formula & space group & method & result \\
\hline
hexagonal LaRh3Sn2 & P6mm & DFT (r2SCAN) & field gradient Vzz (La) 19.2 ×10²¹ V/m²; field gradient's asymmetry (La) 0.00; quadrupole coupling size (La) 95.5 MHz; highest NQR line (La) 20.5 MHz; field gradient Vzz (Rh) -4.74 ×10²¹ V/m²; field gradient's asymmetry (Rh) 0.75 \\
orthorhombic Sr5CaAl2O8F2 & Fmm2 & DFT (r2SCAN) & field gradient Vzz (Ca) 1.47 ×10²¹ V/m²; field gradient's asymmetry (Ca) 0.50; quadrupole coupling size (Ca) 1.45 MHz; highest NQR line (Ca) 0.303 MHz; field gradient Vzz (Al) -1.62 ×10²¹ V/m²; field gradient's asymmetry (Al) 0.17 \\
orthorhombic Hf2TiNiRh2Al3 & Amm2 & DFT (r2SCAN) & field gradient Vzz (Rh) 16.5 ×10²¹ V/m²; field gradient's asymmetry (Rh) 0.14 \\
monoclinic V3SCl7 & Cm & r²SCAN+U+rVV10 & field gradient Vzz (S) 0.68 ×10²¹ V/m²; field gradient's asymmetry (S) 0.59; quadrupole coupling size (S) 1.15 MHz; highest NQR line (S) 0.605 MHz \\